Computed values

When HfI4 adsorbed on amorphous Ta2O5 with 4.7 OH/nm² (lateral cell area: 1.27 nm²) is calculated with optB88-vdW//r2SCAN+rVV10 (remark: not checked against measurements; includes a surface proton's move; one patch of a glass that a learned potential made; the slab has a lower form), the E_ads of the molecule (negative = bound) is -2.49 eV.

We ran ωB97M-V//r2SCAN+rVV10 on hexafluoroacetylacetone (enol) adsorbed on methylated amorphous SiO2 (a model of SiOCH), with 2.8 Si-CH3 and 1.4 OH per nm² (1.45 nm² cell) (remark: not checked against measurements; one patch of a glass that a learned potential made; the slab may have a lower form) and found that its E_ads of the molecule (negative = bound) is -0.88 eV.

When TiCl4 adsorbed on a full inhibitor layer of acetylacetone (enol) (bound by Hacac + NH2* → C5H7O2* + NH3; 3.4 per nm²), less one molecule per cell, on a-Si3N4 with an areal density of 4.3 per nm² for NH2 and 4.3 per nm² for NH (lateral cell area: 1.16 nm²) is calculated with ωB97M-V//r2SCAN+rVV10 (remark: not checked against measurements; one patch of a glass that a learned potential made; the slab has a lower form), the E_ads of the molecule (negative = bound) is -1.06 eV.

When Ge2H6 adsorbed on NH2/OH/NH-terminated amorphous Si2N2O (1.7, 3.4 and 3.4 groups/nm², respectively) (lateral cell area: 1.18 nm²) is calculated with ωB97M-V//r2SCAN+rVV10 (remark: not checked against measurements; one patch of a glass that a learned potential made; the slab has a lower form), the E_ads of the molecule (negative = bound) is -0.55 eV.

When tetrakis(dimethylamido)molybdenum adsorbed on a full inhibitor layer of bis(dimethylamino)dimethylsilane (bound by SiMe2(NMe2)2 + H* → SiC4H12N* + C2H7N; 1.8 per nm²) on amorphous Al2O3 with 7.2 OH/nm² (lateral cell area: 1.11 nm²) is calculated with HSE06-D3(BJ)//r2SCAN+rVV10 (remark: not checked against measurements; one patch of a glass that a learned potential made; the slab has a lower form), the E_ads of the molecule (negative = bound) is -0.68 eV.

We ran r2SCAN+rVV10 on pentakis(dimethylamido)tantalum adsorbed on a full inhibitor layer of acetylacetone (enol) (bound by Hacac → C5H7O2* + ½ H2; 2.7 per nm²), less one molecule per cell, on bare Cu(111) (1.48 nm² cell) (remark: not checked against measurements) and found that its E_ads of the molecule (negative = bound) is -1.05 eV.

We ran optB88-vdW//r2SCAN+rVV10 on (cyclopentadienyl)tris(dimethylamido)hafnium adsorbed on a full inhibitor layer of HCOOH (bound by HCOOH → CHO2* + ½ H2; 7.4 per nm²) on clean (110) facet of W (lateral cell area: 1.48 nm²) (remark: not checked against measurements) and found that its E_ads of the molecule (negative = bound) is -0.99 eV.

We ran optB88-vdW//r2SCAN+rVV10 on bis(ethylcyclopentadienyl)ruthenium adsorbed on a full inhibitor layer of butylphosphonic acid (bound by BuPO3H2 + OH* → PC4H10O3* + H2O; 3.3 per nm²) on amorphous HfO2 with 6.7 OH/nm² (lateral cell area: 1.19 nm²) (remark: not checked against measurements; one patch of a glass that a learned potential made) and found that its E_ads of the molecule (negative = bound) is -1.06 eV.